Simulation summary

Hf substituting for Al (Hf_Al) in ordered In0.5Al0.5P [P-4m2] was studied in DD-RSH-CAM, where its nearest-neighbour Hf–P distance, charge state +1 equals 2.52 Å, its Δr(Hf) from the lattice site, q = +1 equals 0.01 Å, its nearest-neighbour Hf–P distance, charge state 0 equals 2.53 Å, its Δr(Hf) from the lattice site, q = 0 equals 0.01 Å, its nearest-neighbour Hf–P distance, charge state -1 equals 2.52 Å and its Δr(Hf) from the lattice site, q = -1 equals 0.02 Å.